Simulation summary

a-SiO2 (4.1 OH/nm²), etch step (*O)3SiF + PF5(g) → (*O)2SiF2 + *OPF4 (PF5 breaking the Si-O back bond), cleavage of the 1.60 Å bond of the Si initially coordinated by F at 1.58 Å and O at 1.60, 1.61 and 1.63 Å, cell area 1.45 nm² by r2SCAN+rVV10 (remark: one patch of a glass that a learned potential made; one site of one small amorphous model; the reference surface relaxed to a lower form; the surface is metastable, as it has a lower form) -> change in the cell's outward dipole (with the products adsorbed, from the surface before the step) 0.23 e Å
Si0.5Ge0.5(100)-(2×1), with one H on each dimer atom, etch step (*GeH)(*Si)2Si(OH) + H2O(g) + H2O(g) → (*Si)2Si(OH)2 + *GeH2 + H2O(g) (H2O breaking the Si-Ge dimer bond, with a second H2O as the proton's relay), at the Si that starts bonded to O at 1.66, Si at 2.35, Si at 2.36 and Ge at 2.47 Å, whose 2.47 Å bond breaks, 1.22 nm² cell by r2SCAN+rVV10 (remark: one random arrangement of the alloy) -> change in the cell's outward dipole (after the step, with any gaseous product gone, from the surface before the step) -0.03 e Å
H-terminated Ge(111) (one H per surface Ge atom), etch step (*Ge)3GeCl + HCl(g) → (*Ge)2GeCl2 + *GeH (HCl breaking the Ge-Ge back bond), 1.25 nm² surface cell by r2SCAN+rVV10 -> change in the cell's outward dipole (at the transition state, from the surface before the step) -0.36 e Å, Hirshfeld charge of the reacting Cl atom (at the transition state) -0.28 e, Hirshfeld charge of the reacting H atom (at the transition state) -0.04 e, change in the cell's outward dipole (with the products adsorbed, from the surface before the step) -0.12 e Å